* indium zinc oxide (amorphous, 2 In per 1 Zn), O atom (neighbours Zn at 1.95 Å (which has 4 O), In at 2.10 Å (5 O), In at 2.16 Å (6 O), In at 2.28 Å (6 O)), sample 3, generated by quenching, no defect introduced: r2SCAN (remark: not checked against measurements; a learned potential made the glass) initial-state O 1s binding-energy shift (relative to its element's mean in the defect-free film) 0.31 eV
* amorphous In-Ga-Zn oxide (In:Ga:Zn = 1:4:1), O atom (bonded to 1 In and 2 Ga; 2.90 Å from the defect) at an O vacancy with one H 2.5 Å away (charge +1; as H on metal; the missing O was bonded to 3 Ga; the metals nearest to the vacant site are Ga at 1.8 Å, Ga at 2.2 Å, Ga at 2.3 Å, Zn at 2.8 Å and Ga at 3.1 Å): r2SCAN (remark: not checked against measurements; a learned potential made the glass; without the cell's charged background, about 0.2 eV higher per unit of positive charge; with the core hole its sign may differ) initial-state O 1s binding-energy shift (relative to its element's mean in the defect-free film) -0.47 eV, initial-state O 1s binding-energy shift (relative to the same atom without the defect) 0.19 eV
* amorphous-phase Ga2O3, O atom (bonded to 3 Ga; 3.93 Å from the defect) at an O vacancy (charge 0; the missing O was bonded to 3 Ga; nearest metals Ga at 1.4 Å, Ga at 1.6 Å, Ga at 2.3 Å, Ga at 3.1 Å and Ga at 3.6 Å): r2SCAN (remark: not checked against measurements; a learned potential made the glass; with the core hole its sign may differ) initial-state O 1s binding-energy shift (relative to its element's mean in the defect-free film) 0.08 eV, initial-state O 1s binding-energy shift (relative to the same atom without the defect) -0.01 eV